Simulation summary

amorphous InGaZnO$_{4}$ (a-InGaZnO$_{4}$), O atom (bonded to 1 In and 2 Ga; 3.00 Å from the defect) at an O vacancy holding one H (charge +1; as H on metal; the missing O was bonded to 2 Ga and 1 Zn; nearest metals Ga at 1.9 Å, Zn at 2.4 Å, Ga at 2.9 Å, Ga at 3.0 Å and In at 3.5 Å)
functional: r2SCAN
remark: such values missed their lab check; a learned potential made the glass
¹⁷O quadrupolar coupling constant C_Q: 3.55 MHz
η (EFG): 0.36